| crystal | symmetry | system | theory | E_vac − EF [eV] |
|---|---|---|---|---|
| Ga5Mn2 | No. 127 | (310) surface | r2SCAN | 4.36 |
| PdInSn | Fmmm | (101) surface | r2SCAN | 4.34 |
| TlS | No. 225 | (100) surface | r2SCAN | 4.83 |
| Co2Rh2Be3Si | P-4m2 | (112) surface, no spin | r2SCAN | 4.94 |
| Zr6Hg2O | Fm-3m | (110) surface | r2SCAN | 3.47 |
| Be3Ni2Zr | No. 65 | (041) surface, treated as non-magnetic | r2SCAN | 4.19 |
| Ti3P | No. 63 | (130) surface | PBEsol | 4.10 |
| Be3Ru4Si | No. 123 | (113) surface | r2SCAN | 4.68 |